Compound, Symmetry, Method, Remark, Enthalpy of formation [eV atom⁻¹]
hexagonal Zn₃CuY₃Si₂, #189, HSE, doubtful: it includes the strain energy of another functional's geometry, -0.65
CaAuZn2Sn, I4mm, MACE-MPA-0 (machine-learned potential), -, -0.41
rhombohedral Ge₂Se₃, #166, vdW-DF-cx, doubtful: it includes the strain energy of another functional's geometry, -0.24
rhombohedral SbCrO₃, #161, HSE, doubtful, -1.69